First-principles data

We ran RPBE at r2SCAN's lattice on C on Si's site next to Ge on Si's site in α-quartz SiO2 (P3221) (charge 0, C1 symmetry) and found that its average distance between the defect C atom and 4 neighboring O atoms is 1.407 Å.